| Formula | Space group | System | Theory | Result |
|---|---|---|---|---|
| Sc11Ga20CrO48 | P1 | - | r2SCAN meta-GGA | atomic volume 10.7 A^3/atom |
| La2MgNi9 | R3m | (01-18) surface | r2SCAN meta-GGA | specific surface energy 1.60 J/m2 |